{"compound": "amorphous InGaZnO4 of low density (5.24 g/cm³)", "system": "O atom (bonded to 3 Ga at 1.85 to 1.92 Å), defect-free, quenched sample 2", "method": "r2SCAN with semicore states", "remark": "such values missed their lab check; a learned potential made the glass", "C_Q(¹⁷O) [MHz]": 5.92}